Computed values

| Compound | Symmetry | Case | Functional | Remark | Result | observed |
|---|---|---|---|---|---|---|
| Al₄CuIr₅ | P4/mmm | ε_biax = -1.5% in the (001) plane | HSE06 | - | density of states within about 0.2 eV of the Fermi energy 0.152 states/eV per atom | - |
| CH₃F₂NOS | P1̄ | ε_biax = -1% in the (100) plane | r²SCAN+D3(BJ) | - | theoretical minimum direct band gap 5.737 eV | - |
| benitoite-type BaSi₄O₉ | - | - | r2SCAN | - | bulk elastic modulus 148 GPa | - |
| SrO | P6₃/mmc | ε_biax = +2% in the (112̄0) plane | PBEsol | - | electron effective mass m* 0.33 m_0 | unstrained SrO (Fm-3m): electron mass = 0.77 m_e (polaron, Hall mobility) |
| InAuPd₄ | C2/m | ε_biax = -0.8% in the (001) plane | LDA | - | density of states within about 0.2 eV of the Fermi energy 0.458 states/eV per atom | - |
| Al₂CuTi₂ | I4mm | ε_biax = +2% in the (001) plane | PBEsol | - | average volume per atom 15 Å3/atom | - |
| CuRu₉Fe₂ | P4/mmm | ε_biax = -1.5% in the (001) plane | PBEsol | - | density of states within about 0.4 eV of the Fermi energy 1.146 states/eV per atom; largest local spin magnetic moment μ_spin 0.001 μ_B; energy relative to the unstrained structure 7.417 meV per atom; mean in-plane stress σ_∥ (positive = tensile) -6.651 GPa | - |
| AgLiC₂ | P6̄m2 | ε_biax = +3% in the (0001) plane | HSE06 | - | cell length a 3.944 Å; unit cell dimension c 5.329 Å; volumetric mass density 3.211 g/cm³; average nearest-neighbour interatomic distance 1.720 Å; d_min(Ag–first shell) 2.046 Å; maximum distance from Ag to its first-shell neighbors 2.046 Å | - |
| BiRb₃As₆Se₁₂ | P3̄ | at the lattice parameters of K₃BiAs₆Se₁₂ | r²SCANh | - | theoretical minimum direct band gap 2.417 eV | - |
| CaCsSbCl₆ | P312 | under biaxial strain of +1% in the (0001) plane, other dimensions fixed | r2SCAN | - | absorption edge at α = 10 μm⁻¹ 3.919 eV; reflectance R at λ = 589 nm 9.014 %; n at 589 nm 1.858; extinction coefficient k at 589 nm 0.000; n at 193 nm 1.498; extinction coefficient k at 193 nm 1.998 | - |
| TaGeW2Si2 | Amm2 | at 20 GPa | HSEsol | - | theoretical bandgap energy 0.0 eV | - |
| MnB4 | Immm | +4.5% shear strain between [001] and [100] | v2-sregTM | - | density of states within about 0.2 eV of the Fermi energy 0.117 states/eV per atom; spin polarization near the Fermi level -21.11 %; largest local spin magnetic moment μ_spin 0.621 μ_B | - |
| Pd2AuMg | P42/mmc | - | r2SCAN | - | average volume per atom 16 Å3/atom | - |
| In₃Au₄Sb | Cmmm | - | r2SCAN | - | density of states within about 0.2 eV of the Fermi energy 0.378 states/eV per atom | - |
| Al₂Pu | Fd3̄m | - | PBEsol | not the ground state | C44 26.46 GPa; largest local spin magnetic moment μ_spin 5.044 μ_B; Voigt-Reuss-Hill Poisson ratio ν_VRH 0.310; longitudinal sound velocity v_l (polycrystalline) 3.842 km s⁻¹; aggregate shear-wave velocity V_S 2.017 km s⁻¹; θ_D^el 250.9 K | - |
| Zr₂HfSTe₅ | Cm | ε_biax = -1% in the (001) plane | rev-vdW-DF2 | - | density of states within about 0.2 eV of the Fermi energy 0.262 states/eV per atom; energy relative to the unstrained structure 1.048 meV per atom; mean in-plane stress σ_∥ (positive = tensile) -0.546 GPa | - |
| Li2MgY3S6 | C2/m | - | r²SCAN-L | doubtful: the cell isn't fully relaxed | average volume per atom 20 Å3/atom | - |
| Pt4B | R-3m | - | PBEsol | - | heat of formation -0.1 eV atom⁻¹ | - |
| Sr2RhZn | P21/m | - | SevenNet-l3i5 (machine-learned potential) | without LO-TO splitting | highest-frequency Γ mode without LO–TO splitting 197 1/cm | - |
| PtZrSi | Pnma | +2% strain applied along the [001] axis | r2SCAN | - | energy relative to the unstrained structure 5.718 meV per atom; uniaxial stress (tension positive) 5.431 GPa | - |
| Mn₂LaSr₂O₇ | I4mm | FM | rSCAN | - | net magnetization 0.6 Bohr magnetons per atom | - |
| IrLaMgGe₂ | F222 | ordered variant in F222 | PBEsol | - | average volume per atom 19 Å3/atom | - |
| WCdN₂ | P6₃/mmc | at the lattice parameters of ZnWN₂ | HSE06 | - | C13 335.0 GPa; C33 764.7 GPa; C44 170.7 GPa; Voigt-Reuss-Hill Poisson ratio ν_VRH 0.328; longitudinal sound velocity v_l (polycrystalline) 7.198 km s⁻¹; aggregate shear-wave velocity V_S 3.640 km s⁻¹ | - |
| NbTa₂Se₄ | Pm | - | PET-MAD-S 1.6 (machine-learned potential) | - | bulk elastic modulus 74 GPa | - |
| Lu₅CSe₄ | I4/m | - | PBEsol | - | θ_D^el 278.6 K | - |
| Al₂Cd₃S₅Se | R3 | - | HSE06 | - | average volume per atom 25 Å3/atom | - |
| Al₄Pd₅Mg | P4/mmm | ε_biax = -3% in the (100) plane | PET-OMAD-S (machine-learned potential) | - | average volume per atom 14 Å3/atom | - |
| D1a Ni₄Mo | - | ε_biax = +2% in the (110) plane | LAK | - | density of states within about 0.2 eV of the Fermi energy 1.003 states/eV per atom | - |
| MnRu4Ge3 | I4/mmm | - | optB88-vdW | - | net magnetization 0.0 Bohr magnetons per atom | - |
| ZrHf2S | Cmcm | - | vdW-DF-cx | - | density of states within about 0.2 eV of the Fermi energy 0.571 states/eV per atom | - |
| Tl₃SbBr₆ | Fm3̄m | - | PBEsol | - | theoretical bandgap energy 0.6 eV | - |
| NiCo₂Fe₅ | I4/mmm | - | PBEsol | - | net magnetization 2.2 Bohr magnetons per atom | - |